DFT results

We ran DFT (r2SCAN) on Ru₄RhNi (11-20) in P3m1, trigonal (6.7 Å film) and found that its vacuum work function is 4.47 eV.